First-principles data

According to HSE06, the (10-10) surface of AuBi (space group P63/mmc) (7.9 Å film) has a work function of 3.86 eV.
According to HSE06, a film with its surfaces parallel to the (101) planes of Sr3Co2O4Cl2 (thickness ~8 Å, Fe replacing the outermost Co atoms) (remark: doubtful) has an electron affinity of 2.34 eV.
According to optB86b-vdW, Au substituting for Ir in D019 WIr3 (space group P63/mmc) (1 in 18) (remark: doubtful: it includes the strain energy of another functional's geometry) has a substitution energy of 1.78 eV.
At the r²SCAN level, Ba2MgAu6Si (space group R-3m) shows a lattice constant a of 6.794 Å, a lattice constant c of 18.36 Å, a density of 10.24 g/cm³, a mean distance to the nearest neighbour of 2.704 Å and a shortest distance between two atoms of 2.465 Å.
According to r²SCAN, Co substituting for Pt in Mg2LaPt2 (space group I4/mmm) (1 in 10) has a lattice constant a of 4.125 Å, a lattice constant c of 12.32 Å, a mean distance from the doped site to its 5 nearest neighbours of 2.677 Å and a change in volume per atom of -0.788 %.
According to LDA, a two-dimensional crystal of InSiTe3 (space group P-31m) (1 monolayer) has an electron affinity of 4.65 eV.
According to PET-OMat-S (machine-learned potential), a (100)-oriented CdZn2SeTe2 surface (space group I-4m2) (10.7 Å thick) has a surface energy of 0.21 J/m2.
At the OFR2 level, LiTcF6 (space group Fm-3m) (remark: doubtful: the average over energy may be far from the value at the Fermi level itself, and can even change the other way) shows a density of states within about 0.4 eV of the Fermi level of 0.994 states/eV per atom.
According to GGA-PBEsol, an Al substitutional on Co in Zr2CoNi (space group P2_1/m) (12.5% Al substitution) has a density of states within about 0.4 eV of the Fermi level of 0.801 states/eV per atom.
At the r2SCAN+D3(BJ)-ATM level, a Re substitutional on In in rh-In2O3 (substitution level 1/16) (remark: doubtful: the moment doesn't fit the electron count, so bands are partly filled on this k-mesh) shows a net spin moment of the cell of 2.963 μB and a largest spin moment on one atom of 1.744 μB.
According to r²SCAN, RbKMg2BiSb (space group Imm2) has a bulk modulus of 22 GPa.
At the GGA-PBEsol level, a Nb substitutional on Ta in TaO2 (space group I4_1/a) (substitution level 1/8) shows a substitution energy of 0.06 eV.
At the GGA-PBEsol level, neutral Ge on the Sn site (site 1 of 6) in Sn3Ge4 (space group Cm) (in the tin-rich limit, using a cell of 42 atoms) shows a defect formation energy of -0.06 eV.
At the r²SCAN level, Ge2Si (space group Cmc2_1) shows a calculated band gap of 0.43 eV.
According to GGA-PBEsol, HfSc8Ge3N3 (space group Cm) (widely separated impurity pair) has a density of states within about 0.4 eV of the Fermi level of 0.663 states/eV per atom.
According to TASK, α-MoO3 has a calculated widest gap near the Fermi level of 2.654 eV and a calculated gap between filled and empty levels of 2.654 eV. When MoO3 (Pnma) is measured, the band gap is 2.9 eV (direct).
According to HSE06, Rb3Cd2Cl7 (space group I4/mmm) has a volume of 30.7 Å³/atom.
According to r2SCAN+SOC, a (010)-oriented K2PdS2 surface (space group Cmc2_1) (17.2 Å thick) has a calculated band gap of 0.43 eV.
At the vdW-DF3-opt1 level, ordered Al0.5In0.25Ga0.25P0.75Sb0.25 (space group Amm2) shows a volume of 23.6 Å³/atom.
According to r²SCAN, a Co substitutional on Fe in CsFeF4 (space group Pbcm) (25% Co substitution) (remark: not the ground state) has a net spin moment of the cell of 19 μB and a largest spin moment on one atom of 4.149 μB.
At the r²SCAN level, a Bi substitutional on Pb (site 3 of 4) in Pb4SnSe2Te3 (space group Fmm2) (substitution level 1/12) shows a lattice constant c of 32.04 Å and a change in volume per atom of 0.552 %.
According to LDA, ordered Sn0.75Ge0.25SSe (space group P222) has a hole mass (harmonic mean over directions) of 3.836 m_e and an energy of mixing from SnSSe and GeSSe in the Pccm structure of 6.931 meV/atom.
According to r²SCAN, a Ti substitutional on Hf in ScHfN2 (space group P4/mmm) (substitution level 1/8) (remark: doubtful) has a substitution energy of 0.28 eV.
At the HSE06 level, neutral Ru on the Te site in RuSeTe (space group P2_13) (supercell size: 24 atoms, reference: pure elements) (remark: doubtful: it includes the strain energy of another functional's geometry) shows a defect formation energy of 3.62 eV.
At the GGA-PBEsol level, B-Ta2O5 (space group C2/c) shows a calculated band gap of 3.09 eV. In the lab, Ta2O5 (phase not stated) shows a band gap of 4.2 eV (300 K).
According to r2SCAN+rVV10, a Bi substitutional on vanadium (9-fold site) in SrV3O7 (space group Pmmn) (substitution level 1/12) has a net spin moment of the cell of 10 μB and a largest spin moment on one atom of 0.774 μB.
At the r²SCAN level, a neutral As vacancy (site 2 of 4) in In3Al3As4Sb2 (space group Cm) (36-atom cell) shows a mean outward shift of the defect site's first shell of neighbours of -0.166 Å and a largest shift of a host atom of 0.539 Å.
According to r²SCAN, a neutral N-on-C antisite (site 2 of 2) in Hf5C4N (space group C2/m) (30-atom cell) has a mean outward shift of the defect site's first shell of neighbours of 0.014 Å and a largest shift of a host atom of 0.024 Å.
According to r²SCAN, a Li substitutional on Si in YSi2 (space group P6/mmm) (12.5% Li substitution) has a density of states within about 0.4 eV of the Fermi level of 0.347 states/eV per atom.
At the vdW-DF-cx level, a (100)-oriented YSc2N3 surface (space group P4/nmm) (9.8 Å thick) shows a calculated smallest direct gap of 0.659 eV.
According to GGA-PBEsol, Al substituting for Fe in Nb6FeSn (space group Pm-3) (1 in 4) (remark: doubtful) has a net spin moment of the cell of 0.985 μB.
At the HSE06 level, a (010)-oriented Ca3Cu4Si2 surface (space group C2/m) (6.0 Å thick) (remark: doubtful: it includes the strain energy of another functional's geometry) shows a surface energy of 1.07 J/m2.